* Ga$_6$AlIn$_5$As$_3$Sb$_9$ [Cm]: r2SCAN formation energy referenced to the R3m phases of Ga$_2$Al$_2$AsSb$_3$ and Ga$_2$In$_2$AsSb$_3$ -2.438 meV per atom